Calculated properties

rev-vdW-DF2 predicts that KTlO [C2/m] has an enthalpy of formation of -1.07 eV/atom.
In experiments on In2Te3 (ZnS type, F-43m), the formation enthalpy is -199 kJ/mol, or -0.412 eV/atom (298 K). HSE predicts that In2Te3 [Cc] has an enthalpy of formation of -0.44 eV/atom.
r²SCAN gives Mo3Sb7 [Im-3m] an enthalpy of formation of 0.00 eV/atom.
r²SCAN gives Cs2BaW2O8 [R-3m] an enthalpy of formation of -2.60 eV/atom.